Simulation summary

Crystal & Case & Functional & Remark & Quadrupole coupling C_Q of ¹¹⁵In [MHz] \\
\hline
InGaZnO$_{4}$ in a low-density amorphous state at 5.53 g/cm³ & In atom (bonded to 5 O; to 6 O without the defect; 2.44 Å from the defect) at an O vacancy holding one H (charge +1; as H on metal; the missing O was bonded to 3 In and 1 Ga; nearest metals Ga at 1.9 Å, In at 2.2 Å, In at 2.4 Å, In at 2.6 Å and Zn at 3.3 Å) & HSE06 on r2SCAN geometries & such values missed their lab check, which had only other elements; a learned potential made the glass; includes a lasting rearrangement of the glass & -239 \\